Calculated properties

With AFQMC on cohesion (against r2SCAN+rVV10), we obtain for tetragonal silver cadmium iodide (I-42m, No. 121) a ΔE_coh (AFQMC − DFT) of -0.06 eV atom⁻¹.